Calculations on monoclinic Na₆BiSbO₈ (P2, no. 3) with HSE06 hybrid DFT (remark: doubtful: it includes the strain energy of another functional's geometry) yield a mixing enthalpy with respect to P2/c Na₃BiO₄ and P2/c Na₃SbO₄ of 1.186 meV/atom.